Relaxed structures from a DFT study of Hf on Ga's site next to Li on Ga's site in Ga2O3 (C2/m); on the Ga site with 6 O at a mean 2.00 Å and the Ga site with 6 O at a mean 2.00 Å

They can include metastable forms, forms that only their symmetry keeps from distorting, and reference structures, such as a clean host or a free molecule. Many lattices were held, and may come from another functional. Learned potentials proposed many of the starting structures, and made any amorphous part.

A supercell with the defect (66 Ga, 1 Hf, 1 Li and 102 O atoms, net moment 1 μB), relaxed in HSE06:
170
Lattice="-3.3507 -4.5598 -11.2842 -1.3888 -12.1593 5.641 -10.8679 6.0797 -5.6454" pbc="T T T"
Ga -13.506 1.515 -15.263
O -13.045 -4.565 -13.496
O -13.062 -1.522 -13.495
O -13.032 1.526 -13.494
Ga -10.168 0.018 -12.953
Ga -10.172 -3.041 -12.95
O -9.19 -4.566 -12.654
O -9.177 -1.516 -12.683
Ga -13.41 -6.079 -12.34
Ga -13.394 -3.045 -12.34
Ga -13.378 0.004 -12.336
O -11.517 -6.085 -11.656
O -11.513 -3.041 -11.654
O -5.382 -4.564 -11.64
O -11.512 -0.011 -11.646
O -13.576 -7.602 -10.937
O -7.435 -6.087 -10.93
O -13.571 -4.561 -10.931
O -7.444 -3.085 -10.89
O -13.565 -1.522 -10.929
Ga -11.691 -7.6 -10.257
Ga -11.694 -4.552 -10.251
Ga -11.703 -10.652 -10.247
Ga -5.537 -6.08 -10.239
Ga -5.532 -3.046 -10.22
Ga -11.683 -1.516 -10.238
Ga -11.667 1.519 -10.24
O -9.779 -7.598 -9.913
O -3.628 -6.08 -9.912
O -9.789 -4.55 -9.925
O -9.781 -1.523 -9.915
O -9.759 1.515 -9.916
Ga -8.783 -9.138 -9.694
Ga -8.797 -6.062 -9.675
Ga -8.8 -3.037 -9.609
Ga -8.762 -0.008 -9.643
O -12.039 -12.177 -9.094
O -12.06 -9.122 -9.12
O -5.867 -7.591 -9.077
O -12.047 -6.074 -9.104
O -5.878 -4.568 -9.073
O -12.032 -3.039 -9.08
O -5.858 -1.532 -9.079
O -12.026 0.004 -9.079
O -12.011 3.041 -9.078
O -8.223 -9.093 -7.983
O -8.321 -12.252 -7.941
O -8.342 -6.012 -7.891
O -8.339 0.003 -7.852
O -8.335 -3.024 -7.842
Ga -5.417 -13.682 -7.298
Ga -5.468 -10.633 -7.265
Ga -11.629 -9.193 -7.341
Ga -5.36 -7.592 -7.314
Ga -11.642 -6.062 -7.328
Ga -5.428 -4.555 -7.3
Ga -11.573 -3.039 -7.306
Ga -5.43 -1.518 -7.308
Ga -11.561 0 -7.309
Ga -11.563 3.039 -7.304
O -10.587 -10.644 -7.08
O -10.683 -7.614 -7.061
O -4.445 -12.156 -7.026
O -4.426 -9.13 -7.024
O -4.414 -6.058 -7.017
O -10.599 -4.573 -7.02
O -4.44 -3.038 -7.008
O -10.583 -1.524 -7.012
O -10.58 1.519 -7.013
O -10.577 4.561 -7.022
Hf -8.672 -7.691 -6.736
Ga -8.681 -4.517 -6.674
Ga -2.536 -3.04 -6.682
Ga -8.669 -1.501 -6.691
Ga -8.67 1.516 -6.694
Ga -8.695 -13.737 -6.569
Li -8.674 -10.656 -6.58
O -6.769 -13.698 -6.026
O -12.918 -9.12 -5.997
O -6.695 -7.561 -6.009
O -12.927 -6.067 -5.995
O -6.774 -4.554 -6.01
O -6.774 -1.519 -6.008
O -6.786 1.513 -5.997
O -6.711 -10.636 -5.92
O -8.814 -12.293 -5.252
O -8.83 -6.02 -5.262
O -2.689 -4.556 -5.283
O -8.833 -3.032 -5.28
O -2.703 -1.516 -5.27
O -8.835 -0.005 -5.279
O -8.838 3.033 -5.282
O -8.809 -9.028 -5.177
Ga -6.955 -12.142 -4.624
Ga -6.923 -9.179 -4.569
Ga -13.072 -7.597 -4.592
Ga -6.909 -6.066 -4.58
Ga -6.931 -3.034 -4.602
Ga -6.943 -0.002 -4.595
Ga -6.969 3.026 -4.595
O -5.011 -15.208 -4.274
O -5.024 -12.173 -4.251
O -11.159 -7.587 -4.286
O -5.005 -6.069 -4.268
O -11.178 -4.545 -4.265
O -5.023 -3.037 -4.271
O -11.158 -1.521 -4.272
O -5.033 0.002 -4.254
O -11.159 1.516 -4.271
O -5.012 -9.122 -4.238
Ga -4.034 -13.683 -3.973
Ga -4.041 -10.654 -3.981
Ga -10.182 -9.12 -3.959
Ga -4.032 -7.6 -3.986
Ga -10.184 -6.062 -3.974
Ga -4.022 -4.55 -3.991
Ga -10.17 -3.036 -3.982
Ga -4.043 -1.516 -3.98
Ga -10.171 -0.001 -3.977
Ga -10.17 3.035 -3.982
O -7.302 -10.66 -3.396
O -7.236 -7.595 -3.449
O -7.264 -4.549 -3.438
O -7.28 -1.524 -3.442
O -7.294 1.509 -3.433
O -3.574 -13.68 -2.197
O -3.575 -10.65 -2.201
O -9.723 -9.117 -2.191
O -3.565 -7.6 -2.214
O -9.706 -6.08 -2.212
O -3.56 -4.553 -2.222
O -9.707 -3.04 -2.214
O -3.573 -1.523 -2.21
O -3.6 1.514 -2.175
Ga -6.822 -7.596 -1.674
Ga -6.815 -4.558 -1.665
Ga -6.828 -1.523 -1.669
Ga -6.823 -10.641 -1.638
O -5.833 -9.115 -1.361
O -5.824 -6.078 -1.376
O -11.956 -4.566 -1.388
O -5.829 -3.037 -1.369
O -5.837 -12.16 -1.346
Ga -3.918 -9.124 -1.066
Ga -10.057 -7.599 -1.05
Ga -3.903 -6.074 -1.079
Ga -10.048 -4.559 -1.056
Ga -3.911 -3.043 -1.061
Ga -3.939 -12.162 -1.035
Ga -3.923 -0.018 -1.045
O -2.041 -9.118 -0.355
O -8.162 -7.603 -0.376
O -2.03 -6.082 -0.36
O -8.162 -4.561 -0.379
O -2.032 -3.036 -0.36
O -4.081 -7.595 0.334
O -10.222 -6.089 0.345
O -4.077 -4.564 0.326
O -4.103 -10.627 0.379
Ga -2.223 -10.628 1.058
Ga -2.193 -7.59 1.051
Ga -2.204 -4.565 1.062
O -6.437 -6.09 1.336
O -6.444 -9.143 1.357
Ga -5.477 -7.617 1.517
Ga -5.431 -10.642 1.691
O -2.552 -12.152 2.212
O -2.584 -9.095 2.221
O -2.544 -6.089 2.221
Ga -2.087 -12.159 3.984
